First-principles data

yttrium scandate (space group No. 221) / LDA / theoretical minimum vertical band gap: 2.336 eV
MgCdAsCl (space group No. 187) / HSEsol / theoretical bandgap: 0.49 eV